Crystal	System	Method	Remark	Result
solid Fe(C5Me5)(C4H4N) (C4H4N has SMILES c1cc[n-]c1)	ordered representation of a disordered molecular crystal, in space group P21/c, primitive cell containing 4 formula units	PBE0-D4//rev-vdW-DF2	the same calculation in rev-vdW-DF2 missed its lab check on differences between like compounds; melting and decomposition are ignored; this method overstates metal-organics' vapor pressures, on average over tenfold	log10(p_vap/Pa) at 25 °C 1.6; log10(p_vap/Pa) at 50 °C 2.7; log10(p_vap/Pa) at 100 °C 4.5; log10(p_vap/Pa) at 150 °C 5.8; temperature for a sublimation pressure of 1 Torr 310 K
solid Sc(thd)3	ordered representation of a disordered molecular crystal, in space group C2/c, primitive cell containing 4 formula units	PBE0-D4//rev-vdW-DF2	the same calculation in rev-vdW-DF2 missed its lab check on differences between like compounds; melting and decomposition are ignored; this method overstates metal-organics' vapor pressures, on average over tenfold	log10(p_vap/Pa) at 25 °C -2.1; log10(p_vap/Pa) at 125 °C 3.6; log10(p_vap/Pa) at 175 °C 5.5; log10(p_vap/Pa) at 225 °C 6.9; temperature for a sublimation pressure of 1 Torr 366 K
solid Mn(C9H9S)(CO)3	molecular crystal, space group P21/m, 2 formula units per primitive cell	r2SCAN+rVV10//rev-vdW-DF2	the same calculation in rev-vdW-DF2 missed its lab check on differences between like compounds; melting and decomposition are ignored	log10(p_vap/Pa) at 25 °C -2.9; log10(p_vap/Pa) at 50 °C -1.4; log10(p_vap/Pa) at 100 °C 1.0; log10(p_vap/Pa) at 150 °C 2.8; temperature for a sublimation pressure of 1 Torr 402 K
solid Fe(C7H4F6P)2	molecular crystal, space group C2/c, 2 formula units per primitive cell	r2SCAN-D4//rev-vdW-DF2	the same calculation in rev-vdW-DF2 missed its lab check on differences between like compounds; melting and decomposition are ignored; this method overstates metal-organics' vapor pressures, on average over tenfold	log10(p_vap/Pa) at 25 °C -0.3; log10(p_vap/Pa) at 50 °C 1.0; log10(p_vap/Pa) at 100 °C 3.2; log10(p_vap/Pa) at 150 °C 4.9; temperature for a sublimation pressure of 1 Torr 346 K